When a polar Pca2_1 HfO₂(001) slab between the Ti faces of two TiN(111) electrodes shorted together (8 cation planes thick, rock-salt TiN strained to fit the film, abrupt single-domain model, polarization counted from cubic fluorite, with 1/2 O removed and 1/2 F added for each outermost cation at its top interface, polarized toward the top interface, planes counted from the interface that the polarization points away from) is calculated with r2SCAN+rVV10 (remark: not checked against measurements), the polar cation–anion off-centring along the film normal in cation layer 2 is 0.27 angstrom, the polar cation–anion off-centring along the film normal in cation layer 3 is 0.28 angstrom, the polar cation–anion off-centring along the film normal in cation layer 4 is 0.28 angstrom, the polar cation–anion off-centring along the film normal in cation layer 5 is 0.28 angstrom, the polar cation–anion off-centring along the film normal in cation layer 6 is 0.28 angstrom and the polar cation–anion off-centring along the film normal in cation layer 7 is 0.28 angstrom.